[PBEsol (partly with r²SCAN force constants) + T-matrix and Boltzmann transport] wurtzite GaN (space group P63mc), Nb on Ga's site, charge +2, no free-carrier scattering, 1e20 defects/cm³, averaged over directions (remark: the same calculation in r2SCAN missed its lab check on dopants that give free carriers; the defect's scattering is probably a little low; from a small supercell, whose images affect the defect strongly): phonon thermal conductivity at 200 K = 220 W/m-K, phonon thermal conductivity at 400 K = 108 W/m-K, phonon thermal conductivity at 600 K = 73.7 W/m-K
[r²SCAN + T-matrix and Boltzmann transport] 3C-SiC (space group F-43m), La on Si's site, neutral, 1 unpaired electron, 1e20 defects/cm³ (remark: this method missed its lab check; leaves out scattering by the defect's spin or reorientation; may not be converged in the phonon mesh): phonon thermal conductivity at 200 K = 180 W/m-K, phonon thermal conductivity at 400 K = 132 W/m-K, phonon thermal conductivity at 600 K = 102 W/m-K
[HSE06 (partly with r²SCAN force constants) + T-matrix and Boltzmann transport] w-aluminum nitride, As at the N position (AsN), isotropic average, defect density 1e20 cm-3, +2 charge state, 2 unpaired spins, electron-phonon scattering not included (remark: the same calculation in r2SCAN missed its lab check on dopants that give free carriers; the defect's scattering is probably a little low; leaves out scattering by the defect's spin or reorientation; rough, as its electronic state depends on the k-points): phonon thermal conductivity at 200 K = 101 W/m-K, phonon thermal conductivity at 400 K = 69.7 W/m-K, phonon thermal conductivity at 600 K = 54.8 W/m-K
[HSE06 (partly with r²SCAN force constants) + T-matrix and Boltzmann transport] α-aluminum oxide (space group R-3c, No. 167), N at the O position (NO), defect charge +5, off-center N resembling an interstitial next to a vacancy, scattering by free carriers excluded, 1e20 defects per cm³, mean over crystal directions (remark: the same calculation in r2SCAN missed its lab check on dopants that give free carriers; the defect's scattering is probably a little low): phonon thermal conductivity at 200 K = 38.3 W/m-K, phonon thermal conductivity at 400 K = 18.6 W/m-K, phonon thermal conductivity at 600 K = 13.2 W/m-K
[r²SCAN + T-matrix and Boltzmann transport] zinc-blende Ge0.5Si0.5, C at the Ge position (CGe), ordered model, charge q = 0, n_def = 1×10²⁰ cm⁻³ (remark: this method missed its lab check; the real, disordered material conducts heat much less well): phonon thermal conductivity at 200 K = 106 W/m-K, phonon thermal conductivity at 400 K = 58.8 W/m-K, phonon thermal conductivity at 600 K = 41.9 W/m-K
[PBEsol (partly with r²SCAN force constants) + T-matrix and Boltzmann transport] diamond cubic silicon (space group Fd-3m, No. 227), substitutional Al (AlSi), q = -1, defect density 1×10²⁰ cm⁻³, without phonon-carrier scattering (remark: the same calculation in r2SCAN missed its lab check on dopants that give free carriers): phonon thermal conductivity at 200 K = 180 W/m-K, phonon thermal conductivity at 400 K = 77.5 W/m-K, phonon thermal conductivity at 600 K = 49.3 W/m-K
[PBEsol (partly with r²SCAN force constants) + T-matrix and Boltzmann transport] α-germanium, Al interstitial (Al_i), q = +1, defect density 1×10²⁰ cm⁻³, without phonon-carrier scattering (remark: the same calculation in r2SCAN missed its lab check on dopants that give free carriers; from a small supercell, whose images affect the defect strongly; the host's gap nearly or wholly closes in this functional): phonon thermal conductivity at 200 K = 51.5 W/m-K, phonon thermal conductivity at 400 K = 27.0 W/m-K, phonon thermal conductivity at 600 K = 18.1 W/m-K
[r²SCAN + T-matrix and Boltzmann transport] beta-silicon nitride, As at the N position (AsN), N(6h) site, charge state 0, As displaced off-site on relaxation, defect density 1e20 cm⁻³, isotropic average (remark: this method missed its lab check; may not be converged in the phonon mesh; this method makes the pure crystal's conductivity far too high): phonon thermal conductivity at 200 K = 101 W/m-K, phonon thermal conductivity at 400 K = 59.5 W/m-K, phonon thermal conductivity at 600 K = 43.9 W/m-K
[PBEsol (partly with r²SCAN force constants) + T-matrix and Boltzmann transport] monoclinic ZrO2 (space group P21/c), As on Zr's site, charge -1, no free-carrier scattering, 1e20 defects/cm³, averaged over directions (remark: the same calculation in r2SCAN missed its lab check on dopants that give free carriers; the defect's scattering is probably a little low; the host's anharmonic force constants fit less well than usual): phonon thermal conductivity at 200 K = 15.2 W/m-K, phonon thermal conductivity at 400 K = 7.43 W/m-K, phonon thermal conductivity at 600 K = 5.18 W/m-K
[HSE06 (partly with r²SCAN force constants) + T-matrix and Boltzmann transport] zinc-blende boron nitride, O interstitial (O_i), q = +1, S = 1/2, n_def = 1 × 10²⁰ cm⁻³, no scattering by free electrons or holes (remark: the same calculation in r2SCAN missed its lab check on dopants that give free carriers; the defect's scattering is probably a little low; leaves out scattering by the defect's spin or reorientation; from a small supercell, whose images affect the defect strongly): phonon thermal conductivity at 200 K = 959 W/m-K, phonon thermal conductivity at 400 K = 374 W/m-K, phonon thermal conductivity at 600 K = 295 W/m-K
[HSE06 (partly with r²SCAN force constants) + T-matrix and Boltzmann transport] rutile GeO2 (space group P42/mnm), Sb on Ge's site, charge +1, no free-carrier scattering, 1e20 defects/cm³, averaged over directions (remark: the same calculation in r2SCAN missed its lab check on dopants that give free carriers; the defect's scattering is probably a little low): phonon thermal conductivity at 200 K = 81.0 W/m-K, phonon thermal conductivity at 400 K = 34.1 W/m-K, phonon thermal conductivity at 600 K = 21.8 W/m-K
[PBEsol (partly with r²SCAN force constants) + T-matrix and Boltzmann transport] C (space group Fd-3m), vacancy on C's site, charge +2, no free-carrier scattering, 1e20 defects/cm³ (remark: the same calculation in r2SCAN missed its lab check on dopants that give free carriers; from a small supercell, whose images affect the defect strongly; a lower structure may have been missed; this charge state may not be the stable one): phonon thermal conductivity at 200 K = 1280 W/m-K, phonon thermal conductivity at 400 K = 488 W/m-K, phonon thermal conductivity at 600 K = 387 W/m-K
[r²SCAN + T-matrix and Boltzmann transport] monoclinic gallium(III) oxide, Co at the Ga position (CoGa), oct. Ga site, uncharged, defect conc. 1E20/cm³, direction-averaged (remark: this method missed its lab check): phonon thermal conductivity at 200 K = 29.9 W/m-K, phonon thermal conductivity at 400 K = 13.0 W/m-K, phonon thermal conductivity at 600 K = 8.43 W/m-K
[r²SCAN + T-matrix and Boltzmann transport] zinc-blende indium arsenide, Y at the In position (YIn), electrically neutral, 1x10^20 defects/cc (remark: this method missed its lab check; the host's gap nearly or wholly closes in this functional): phonon thermal conductivity at 200 K = 19.2 W/m-K, phonon thermal conductivity at 400 K = 10.6 W/m-K, phonon thermal conductivity at 600 K = 7.23 W/m-K
[r²SCAN + T-matrix and Boltzmann transport] MgO (space group Fm-3m), N on O's site, charge -1, no free-carrier scattering, 1e20 defects/cm³ (remark: this method missed its lab check on dopants that give free carriers; the defect's scattering is probably a little low): phonon thermal conductivity at 200 K = 82.5 W/m-K, phonon thermal conductivity at 400 K = 37.0 W/m-K, phonon thermal conductivity at 600 K = 23.2 W/m-K
[r²SCAN + T-matrix and Boltzmann transport] zinc-blende GaAs (space group F-43m), K on Ga's site, charge -2, K relaxed off the site, no free-carrier scattering, 1e20 defects/cm³ (remark: this method missed its lab check on dopants that give free carriers; the defect's scattering is probably a little low; rough, as an atom is too loosely held to be harmonic): phonon thermal conductivity at 200 K = 20.1 W/m-K, phonon thermal conductivity at 400 K = 12.8 W/m-K, phonon thermal conductivity at 600 K = 9.54 W/m-K